O on Pt–Ir–Pt(111) under -2.5% strain by the mean of r²SCAN and BEEF-vdW -> O adsorption energy at 1/4 ML -0.793 eV, O adsorption energy from 1/4 to 1/2 ML -0.21 eV, O adsorption energy from 1/2 to 1 ML 0.796 eV, upright O vibration at 1/4 ML 473 cm⁻¹, energy of swapping the top two layers under oxygen -0.25 eV/atom
O/Ni(111) (ε = +2%) by r²SCAN (our DFT code, four layers) -> O adsorption energy at 1/4 ML -2.70 eV, change in work function at 1/4 ML 0.93 eV
oxygen on Zn(0001) at +6% strain by PET-MAD (a learned potential) -> O adsorption energy at 1/4 ML -3.14 eV, O adsorption energy from 1/4 to 1/2 ML -2.92 eV, O adsorption energy from 1/2 to 1 ML -0.412 eV, upright O vibration at 1/4 ML 343 cm⁻¹
adsorbed oxygen on a single-layer Ru skin on Re(0001) (slab strained by +1.5%) by the mean of r²SCAN and BEEF-vdW -> O adsorption energy at 1/4 ML -3.01 eV, O adsorption energy from 1/4 to 1/2 ML -2.30 eV, O adsorption energy from 1/2 to 1 ML -1.84 eV, upright O vibration at 1/4 ML 459 cm⁻¹, energy of swapping the top two layers under oxygen -0.084 eV/atom
O on Ir/Ir/V(110) (ε = -3.7%) by PET-MAD (a learned potential) -> O adsorption energy at 1/4 ML -4.82 eV, O adsorption energy from 1/4 to 1/2 ML -0.345 eV, O adsorption energy from 1/2 to 1 ML -0.105 eV, upright O vibration at 1/4 ML 502 cm⁻¹
adsorbed oxygen on a single-layer Re skin on W(110) (slab strained by -4.8%) by the mean of r²SCAN and BEEF-vdW -> O adsorption energy at 1/4 ML -3.15 eV, O adsorption energy from 1/4 to 1/2 ML -2.98 eV, O adsorption energy from 1/2 to 1 ML -2.34 eV, change in work function at 1/4 ML 0.14 eV, upright O vibration at 1/4 ML 547 cm⁻¹, energy of swapping the top two layers under oxygen -0.11 eV/atom
oxygen on Re(0001) by BEEF-vdW (Quantum ESPRESSO) -> O adsorption energy at 1/4 ML -3.57 eV, O adsorption energy from 1/4 to 1/2 ML -3.50 eV, O adsorption energy from 1/2 to 1 ML -3.20 eV, upright O vibration at 1/4 ML 519 cm⁻¹
O/Pb(111) (ε = +8%) by PET-MAD (a learned potential) -> O adsorption energy at 1/4 ML -2.55 eV, O adsorption energy from 1/4 to 1/2 ML -2.64 eV, O adsorption energy from 1/2 to 1 ML -2.57 eV, upright O vibration at 1/4 ML 223 cm⁻¹
O/Ir(111) (ε = +2.5%) by the mean of r²SCAN and BEEF-vdW -> O adsorption energy at 1/4 ML -1.80 eV, O adsorption energy from 1/4 to 1/2 ML -1.41 eV, O adsorption energy from 1/2 to 1 ML -0.724 eV, energy of swapping the top two layers under oxygen 0.00 eV/atom
adsorbed oxygen on a single-layer Mo skin on W(110) (slab strained by +3%) by PET-MAD (a learned potential) -> O adsorption energy at 1/4 ML -4.94 eV, O adsorption energy from 1/4 to 1/2 ML -4.87 eV, O adsorption energy from 1/2 to 1 ML -4.29 eV, upright O vibration at 1/4 ML 443 cm⁻¹
oxygen on two atomic layers of rhenium supported on the (0001) face of titanium by the mean of r²SCAN and BEEF-vdW (remark: the structure didn't stay intact) -> O adsorption energy at 1/4 ML -3.87 eV, O adsorption energy from 1/4 to 1/2 ML -4.26 eV, O adsorption energy from 1/2 to 1 ML -2.76 eV, change in work function at 1/4 ML -0.09 eV, energy of swapping the top two layers under oxygen 0.00 eV/atom
adsorbed oxygen on a single-layer V skin on Fe(110) (slab strained by -0.8%) by r²SCAN (VASP) -> O adsorption energy at 1/4 ML -5.27 eV, O adsorption energy from 1/4 to 1/2 ML -4.18 eV, O adsorption energy from 1/2 to 1 ML -3.09 eV
oxygen adsorbed on Nb(110) by r²SCAN (VASP) -> O adsorption energy at 1/4 ML -5.14 eV, O adsorption energy from 1/4 to 1/2 ML -4.89 eV, change in work function at 1/4 ML -0.15 eV, upright O vibration at 1/4 ML 481 cm⁻¹
oxygen on a monolayer of Ru on Rh(111) at +0.7% strain by the mean of r²SCAN and BEEF-vdW -> O adsorption energy at 1/4 ML -2.91 eV, O adsorption energy from 1/4 to 1/2 ML -2.39 eV, O adsorption energy from 1/2 to 1 ML -1.80 eV, change in work function at 1/4 ML 0.20 eV, upright O vibration at 1/4 ML 486 cm⁻¹, energy of swapping the top two layers under oxygen 0.11 eV/atom
O/Pt(111) (ε = -1.5%) by the mean of r²SCAN and BEEF-vdW (remark: the structure didn't stay intact) -> O adsorption energy at 1/4 ML -0.906 eV, O adsorption energy from 1/4 to 1/2 ML -0.348 eV, O adsorption energy from 1/2 to 1 ML 0.927 eV, change in work function at 1/4 ML 0.11 eV, upright O vibration at 1/4 ML 478 cm⁻¹, energy of swapping the top two layers under oxygen 0.00 eV/atom
O/V(110) (ε = -4.9%) by BEEF-vdW (Quantum ESPRESSO) -> O adsorption energy at 1/4 ML -4.83 eV, O adsorption energy from 1/4 to 1/2 ML -3.80 eV, O adsorption energy from 1/2 to 1 ML -2.73 eV